Computed values

formation of Mo(NH₂)(HI)I* from Mo(NH₃)I₂* on the Mo/N-terminated (001) surface of β-Mo₂N; r2SCAN+rVV10//rev-vdW-DF2 (remark: this method puts whole depositions too far uphill); reaction energy for separately adsorbed reactants and products: 1.41 eV
RuH₂(PF₃)₄ + 1,3-CHD thermal ALD of Ru on an Ru(0001) substrate, doses: 10 Pa for 2 s then 100 Pa for 10 s, with 5 s purges, chd: 1,3-cyclohexadiene; a mean-field microkinetic model on r2SCAN+rVV10//rev-vdW-DF2 (worse than guessing on published processes) (remark: this model missed its lab check; unlimited, CVD-like growth from an endless supply of gas, with solid C favoured); net per-cycle Ru growth at 200 °C: 0.45 atoms/nm²
adsorbate-free Cu(111), Si atom (bonded to 3 H and N, and to 2 Cu of the surface) of intact adsorbed (di-sec-butylamino)silane, at a coverage of 1.14/nm²; PBEsol ΔSCF on r2SCAN+rVV10 geometries (remark: its lab check passed, but had no case like this); Si 2p3/2 BE (vs. E_F, one-point calibration to experiment): 100.47 eV
gas-phase abstraction Ta((CH3)3CN)(N(CH3)2)3 + CH3 → Ta((CH3)3CN)(CH3NCH2)(N(CH3)2)2 + CH4; ωB97M-V//ωB97X-D3(BJ); Eckart tunneling correction factor for the highest transition state at 100 °C: 4.9; Eckart tunneling correction factor for the highest transition state at 200 °C: 2.6; Eckart tunneling correction factor for the highest transition state at 300 °C: 1.9; Eckart tunneling correction factor for the highest transition state at 400 °C: 1.6
the reactant complex of the gas-phase protolysis RhCl(PF3)2 + (CH3)2NNH2 → Rh(CH3N(CH3)NH)(PF3)2 + HCl, singlet; ωB97X-D3(BJ); entropy change from the isolated reactants at 298 K and 1 bar: -185.4 J/(mol K); overall charge on the first reactant's atoms by Hirshfeld (stockholder) partitioning: -0.25 e
SiO₂(101) (α-cristobalite, 4.9 single silanols/nm²), band of the rock of CH3 bonded to C (mixed with the C-C stretch of CH2 bonded to C and Si; wag of CH2 bonded to C and Si; one mode per cell) at the reacting site after the step O-H* + Si(nPr)Cl3 → O-Si(nPr)Cl2* + HCl, lateral cell size 1.6 nm²; r2SCAN+rVV10 (remark: such values missed their lab check in r2SCAN+rVV10; the product may have lower forms); wave number (harmonic): 1077 cm^-1
fluorinated β-Ga₂O₃(010) with 11.6 F/nm², ligand transfer F* + SiH4 → H* + SiH3F, which hands H to a top Ga atom (originally bonded to 3 F and 2 O), lateral cell area of 1.37 nm²; ωB97M-V//r2SCAN+rVV10 (remark: r2SCAN+rVV10 missed its lab check on barriers; the surface is metastable, as it has a lower form); E_a from the adsorbed state: 0.51 eV; apparent activation barrier relative to the separated reactants: -0.07 eV; E_TS − E_products(ads): 1.01 eV; max_(i<j) (E_j − E_i) along the reaction path, including desorption: 0.85 eV
B-site-doped BP (F-43m) with 6.7×10²⁰ Ge atoms per cm³ (1.56% of that sublattice), neutral dopants arranged periodically, fixed undoped r2SCAN cell, without spin-orbit interaction; LAK on r2SCAN geometries (remark: not checked against measurements); number of free electrons per dopant atom: 1